* In3Ga3Al2P8 in Pm, neutral P vacancy (site 5 of 8), 32-atom cell: r2SCAN meta-GGA mean outward shift of the defect site's first shell of neighbours -0.063 Å, largest shift of a host atom 0.773 Å
* Ca-Ag-Zn compound CaAg2Zn2 in I4/mmm, #139, neutral calcium monovacancy, 25 atoms per supercell: r2SCAN meta-GGA mean outward shift of the defect site's first shell of neighbours -0.014 Å, largest shift of a host atom 0.097 Å
* W-Mo-Ir-Pt compound WMo5Ir4Pt2 in Pmm2, #25, neutral molybdenum monovacancy (site 3 of 5), 48 atoms per supercell: r2SCAN meta-GGA mean outward shift of the defect site's first shell of neighbours -0.018 Å, largest shift of a host atom 0.077 Å
* Sc-Hf-Ti compound Sc14HfTi in Amm2, #38, neutral scandium monovacancy (site 1 of 7), 32 atoms per supercell: r2SCAN meta-GGA mean outward shift of the defect site's first shell of neighbours 0.008 Å, largest shift of a host atom 0.110 Å
* cesium potassium cadmium antimonide CsKCd2Sb2 in P-3m1, #164, neutral antimony-on-cadmium antisite defect, 24 atoms per supercell: r2SCAN meta-GGA mean outward shift of the defect site's first shell of neighbours 0.091 Å, largest shift of a host atom 0.265 Å
* Ru-Rh-Co-Al compound RuRh3Co2Al6 in P4/mmm, #123, neutral ruthenium monovacancy, 48 atoms per supercell: r2SCAN meta-GGA mean outward shift of the defect site's first shell of neighbours -0.009 Å, largest shift of a host atom 0.033 Å
* YSb4Te7 in P-3m1, neutral Te vacancy (site 1 of 4), 36-atom cell: r²SCAN+D3(BJ) mean outward shift of the defect site's first shell of neighbours -0.578 Å, largest shift of a host atom 3.133 Å
* cerium cobalt boride CeCo3B2 in P6/mmm, #191, neutral cobalt-on-boron antisite defect, 36 atoms per supercell: DFT (PBEsol) mean outward shift of the defect site's first shell of neighbours 0.211 Å, largest shift of a host atom 0.285 Å
* Hf-Au-Al compound HfAuAl in P-6m2, #187, neutral aluminum-on-gold antisite defect, 36 atoms per supercell: r2SCAN meta-GGA mean outward shift of the defect site's first shell of neighbours 0.029 Å, largest shift of a host atom 0.172 Å
* Hf-Cu-In compound HfCu8In3 in P1, #1, neutral indium-on-copper antisite defect (site 2 of 4), 36 atoms per supercell: r2SCAN meta-GGA mean outward shift of the defect site's first shell of neighbours 0.095 Å, largest shift of a host atom 0.123 Å
* Pd-Ni-Ag compound Pd6NiAg in P4/mmm, #123, neutral nickel-on-palladium antisite defect (next to 2 Ag, 2 Ni and 8 Pd), 32 atoms per supercell: DFT (PBEsol) mean outward shift of the defect site's first shell of neighbours -0.037 Å, largest shift of a host atom 0.062 Å
* Nb14ZnSn in P4/mmm, neutral Nb vacancy (site 3 of 5), 32-atom cell: r2SCAN meta-GGA mean outward shift of the defect site's first shell of neighbours -0.183 Å, largest shift of a host atom 0.184 Å
* MgCd5S4Te2 in Cm, #8, neutral cadmium monovacancy (site 3 of 5), 36 atoms per supercell: r2SCAN meta-GGA mean outward shift of the defect site's first shell of neighbours -0.275 Å, largest shift of a host atom 0.578 Å
* Ba-Sr-Ga-Al compound Ba4SrGaAl5 in P-6m2, #187, neutral aluminum-on-barium antisite defect (14-fold site), 44 atoms per supercell: r2SCAN meta-GGA mean outward shift of the defect site's first shell of neighbours -0.164 Å, largest shift of a host atom 0.656 Å
* Mg-Al compound Mg7Al in I4/mmm, #139, neutral magnesium monovacancy (next to 12 Mg), 40 atoms per supercell: r2SCAN meta-GGA mean outward shift of the defect site's first shell of neighbours -0.024 Å, largest shift of a host atom 0.085 Å
* W-Mo compound W3Mo in Fm-3m, #225, neutral molybdenum-on-tungsten antisite defect (next to 4 Mo and 4 W), 32 atoms per supercell: r2SCAN meta-GGA mean outward shift of the defect site's first shell of neighbours -0.002 Å, largest shift of a host atom 0.003 Å
* strontium palladium antimonide SrPd6Sb4 in P-6m2, #187, neutral palladium monovacancy (11-fold site), 33 atoms per supercell: r2SCAN meta-GGA mean outward shift of the defect site's first shell of neighbours -0.018 Å, largest shift of a host atom 0.151 Å
* Si8C7Ge in F-43m, neutral Ge-on-Si antisite (3-fold site), 64-atom cell: r2SCAN meta-GGA mean outward shift of the defect site's first shell of neighbours 0.072 Å, largest shift of a host atom 0.072 Å
* Ca-Ag-Al compound CaAgAl6 in P4/mmm, #123, neutral calcium monovacancy, 32 atoms per supercell: r2SCAN meta-GGA mean outward shift of the defect site's first shell of neighbours -0.026 Å, largest shift of a host atom 0.068 Å
* strontium palladium germanide SrPdGe3 in I4mm, #107, neutral strontium monovacancy, 25 atoms per supercell: r2SCAN meta-GGA mean outward shift of the defect site's first shell of neighbours -0.035 Å, largest shift of a host atom 0.085 Å
* MnIr7 in I4/mmm, neutral Ir vacancy (site 3 of 3), 32-atom cell: r2SCAN meta-GGA mean outward shift of the defect site's first shell of neighbours -0.025 Å, largest shift of a host atom 0.092 Å
* Ti5VC3N3 in Pm, neutral Ti vacancy (next to 1 C and 5 N), 24-atom cell: r2SCAN meta-GGA mean outward shift of the defect site's first shell of neighbours 0.086 Å, largest shift of a host atom 0.204 Å
* Sc-Ag-Zn-Al compound Sc4Ag2ZnAl in R-3m, #166, neutral aluminum-on-scandium antisite defect (8-fold site), 32 atoms per supercell: r2SCAN meta-GGA mean outward shift of the defect site's first shell of neighbours -0.080 Å, largest shift of a host atom 0.247 Å
* Sr2H3B5O11 in C2, #5, neutral oxygen monovacancy (site 6 of 6), 42 atoms per supercell: HSE06 hybrid DFT mean outward shift of the defect site's first shell of neighbours -0.188 Å, largest shift of a host atom 0.258 Å
* Pd-Au-Ag compound PdAu4Ag5 in P4/mmm, #123, neutral palladium-on-gold antisite defect (site 2 of 2), 40 atoms per supercell: r2SCAN meta-GGA mean outward shift of the defect site's first shell of neighbours -0.020 Å, largest shift of a host atom 0.032 Å
* gadolinium gold silicide GdAu2Si2 in P4/nmm, #129, neutral silicon-on-gold antisite defect (4-fold site), 30 atoms per supercell: DFT (PBEsol) mean outward shift of the defect site's first shell of neighbours -0.017 Å, largest shift of a host atom 0.036 Å
* SrZn3Ga in I4mm, neutral Zn vacancy (4-fold site), 25-atom cell: r2SCAN meta-GGA mean outward shift of the defect site's first shell of neighbours -0.074 Å, largest shift of a host atom 0.266 Å
* gallium aluminum phosphide Ga3AlP4 in P-1, #2, neutral aluminum monovacancy, 32 atoms per supercell: r2SCAN meta-GGA mean outward shift of the defect site's first shell of neighbours 0.028 Å, largest shift of a host atom 0.510 Å
* Ca2CoTeO6 in P2_1/c, #14, neutral oxygen monovacancy (site 3 of 3), 40 atoms per supercell: HSE06 hybrid DFT mean outward shift of the defect site's first shell of neighbours 0.004 Å, largest shift of a host atom 0.159 Å
* Sr-Ag-In-Ga compound Sr2Ag3InGa4 in P-4m2, #115, neutral strontium monovacancy, 30 atoms per supercell: r2SCAN meta-GGA mean outward shift of the defect site's first shell of neighbours -0.013 Å, largest shift of a host atom 0.058 Å
* Fe-Zn-Al compound Fe2ZnAl in P4/mmm, #123, neutral zinc-on-aluminum antisite defect, 32 atoms per supercell: r2SCAN meta-GGA mean outward shift of the defect site's first shell of neighbours -0.001 Å, largest shift of a host atom 0.022 Å
* Fr2Na3Br5 in C2/m, neutral Na vacancy (6-fold site), 30-atom cell: r2SCAN meta-GGA mean outward shift of the defect site's first shell of neighbours 0.208 Å, largest shift of a host atom 0.270 Å